{"compound": "ZrTa₂C₃", "space_group": "P2₁/m", "system": "under uniaxial strain of +0.5% in the [001] direction", "method": "DFT-r2SCAN", "volume [Å³ per atom]": 12}